Computed values

PBEsol on r2SCAN+rVV10 geometries predicts that an unsupported (101) thin film of polar orthorhombic HfO2 (space group Pmn21) with a thickness of 6 metal-atom layers (Miller indices based on a 3.4 × 5.1 × 3.8 Å unit cell, unpassivated, surfaces named according to the polarization before relaxation) (remark: not checked against measurements; the film left that phase as it relaxed, and what it became depends on the search) has a slab energy in excess of the bulk crystal divided by the total area of both surfaces of 1.276 J/m2, an energy with respect to the bulk monoclinic (P21/c) phase of 462.1 meV per cation and a vacuum-level shift on going from the negatively to the positively polarised face of 0.00 eV. PBEsol on r2SCAN+rVV10 geometries predicts that a freestanding (011)-oriented ZrO2 thin film 5 cation layers thick, cut from the ferroelectric orthorhombic Pca2_1 phase (polar axis along c, clean surfaces) (remark: not checked against measurements; includes the effect of the field from its faces' net charge; it may have no barrier to the lower form; only metastable) has a slab energy in excess of the bulk crystal divided by the total area of both surfaces of 1.602 J/m2 and an energy with respect to the bulk monoclinic (P21/c) phase of 809.0 meV per cation. r2SCAN+rVV10 predicts that a freestanding (001)-oriented Hf0.5Zr0.5O2 thin film 2 cation layers thick, cut from the ferroelectric orthorhombic Pca2_1 phase (polar axis c, Hf and Zr in alternate planes, 1×2 cell, with 1 × (O²⁻ added on the positive face and O²⁻ taken off on the negative face) per 53 Å² cell, faces named by its polarization as cut) (remark: not checked against measurements; the film left that phase as it relaxed, and what it became depends on the search) has a slab energy in excess of the bulk crystal divided by the total area of both surfaces of 1.463 J/m2, an energy with respect to the bulk monoclinic (P21/c) phase of 1246.4 meV per cation and a vacuum-level shift on going from the negatively to the positively polarised face of 0.00 eV.